Simulation summary

DD-r2SCANH predicts that rhombohedral sulfur has a calculated minimum direct band gap of 4.212 eV.